Simulation summary

## SbSBr in No. 166
rev-vdW-DF2 results
volumetric mass density: 4.58 g/cc
energy relative to competing phases: 69 meV per atom
observed: SbSBr (Pnma): density 4.94 g/cm³ (298 K, X-ray)

## TiMnBa$_{2}$O$_{6}$ in No. 166
r²SCAN+U results
volumetric mass density: 6.03 g/cc
energy relative to competing phases: 25 meV per atom

## Fe$_{2}$SiO$_{4}$ spinel
PBE+U results
volumetric mass density: 4.66 g/cc
observed: density 4.85 g/cm³ (spinel)

## RbTl$_{3}$CO$_{3}$Cl$_{2}$ in No. 6
r²SCAN+rVV10 results
volumetric mass density: 6.04 g/cc
energy relative to competing phases: 30 meV per atom
cohesive energy of the solid: 4.09 eV per atom

## Pb$_{4}$Ba$_{3}$Te$_{5}$Se$_{2}$ in No. 139
r²SCAN+rVV10 results
volumetric mass density: 6.68 g/cc
energy relative to competing phases: 37 meV per atom
cohesive energy of the solid: 3.87 eV per atom

## FeLaB in No. 129
r²SCAN+rVV10 results
volumetric mass density: 6.23 g/cc
energy relative to competing phases: 42 meV per atom
cohesive energy of the solid: 5.38 eV per atom
DOS at the Fermi level: 0.33 per eV per atom

## zinc-blende InN
r²SCAN results
volumetric mass density: 6.85 g/cc
energy relative to competing phases: 13 meV per atom
cohesive energy of the solid: 3.67 eV per atom
observed: density 6.97 g/cm³ (cubic, X-ray); InN (wurtzite, P63mc): cohesive energy 175 kcal/mol

## AgHgNiCl6 in Pc
r²SCAN+rVV10 results
volumetric mass density: 4.79 g/cc
energy relative to competing phases: 61 meV per atom
cohesive energy of the solid: 2.64 eV per atom
DOS at the Fermi level: 0.12 per eV per atom

## PtRhThSi in No. 63
r²SCAN results
volumetric mass density: 12.20 g/cc
energy relative to competing phases: -55 meV per atom
cohesive energy of the solid: 6.70 eV per atom
DOS at the Fermi level: 0.67 per eV per atom

## Ti$_{3}$Mn$_{2}$LiO$_{8}$ in No. 160
r²SCAN results
volumetric mass density: 4.16 g/cc
energy relative to competing phases: 44 meV per atom
cohesive energy of the solid: 6.01 eV per atom
DOS at the Fermi level: 0.22 per eV per atom

## In$_{4}$SbAs$_{3}$ in No. 121
r²SCAN+rVV10 results
volumetric mass density: 5.64 g/cc
energy relative to competing phases: 12 meV per atom
cohesive energy of the solid: 3.13 eV per atom

## Na2MnSe2 in Ibam
r²SCAN+rVV10 results
volumetric mass density: 3.65 g/cc
cohesive energy of the solid: 3.40 eV per atom

## Bi$_{2}$Au$_{3}$K$_{2}$Cs in No. 166
PBE results
volumetric mass density: 7.30 g/cc
cohesive energy of the solid: 2.48 eV per atom

## IrMn in No. 141
r²SCAN results
volumetric mass density: 14.91 g/cc
energy relative to competing phases: 101 meV per atom
cohesive energy of the solid: 5.55 eV per atom
DOS at the Fermi level: 0.49 per eV per atom

## N$_{2}$IO$_{6}$Br in No. 1
rev-vdW-DF2 results
volumetric mass density: 2.98 g/cc

## NaCl-type CsH
PBE results
volumetric mass density: 3.34 g/cc
energy relative to competing phases: -161 meV per atom
cohesive energy of the solid: 1.65 eV per atom
observed: density 3.4 g/cm³ (B1), cohesive energy 82.7 kcal/mol, or 1.79 eV per atom (298 K)

## TiUO$_{5}$ in No. 15
r²SCAN results
volumetric mass density: 6.68 g/cc
energy relative to competing phases: -14 meV per atom
cohesive energy of the solid: 6.77 eV per atom

## Sn$_{2}$CsCl$_{5}$ in No. 140
PBEsol results
volumetric mass density: 3.84 g/cc

## K$_{2}$C$_{2}$O$_{5}$ in No. 5
r²SCAN results
volumetric mass density: 2.26 g/cc
energy relative to competing phases: -6 meV per atom
cohesive energy of the solid: 5.20 eV per atom

## V$_{6}$SeS$_{11}$ in No. 6
r²SCAN+rVV10 results
volumetric mass density: 3.78 g/cc
energy relative to competing phases: 36 meV per atom
cohesive energy of the solid: 4.70 eV per atom

## Bi$_{2}$OClF$_{3}$ in No. 2
r²SCAN+rVV10 results
volumetric mass density: 7.69 g/cc
cohesive energy of the solid: 3.82 eV per atom

## Sc2NiSn6 in Cmmm
r²SCAN results
volumetric mass density: 7.09 g/cc
energy relative to competing phases: 8 meV per atom
cohesive energy of the solid: 3.95 eV per atom
DOS at the Fermi level: 0.31 per eV per atom

## FeK$_{2}$SiO$_{4}$ in No. 82
r²SCAN+rVV10 results
volumetric mass density: 3.19 g/cc
energy relative to competing phases: 67 meV per atom
cohesive energy of the solid: 5.10 eV per atom

## MgKAs in No. 129
PBE results
volumetric mass density: 2.79 g/cc
cohesive energy of the solid: 2.47 eV per atom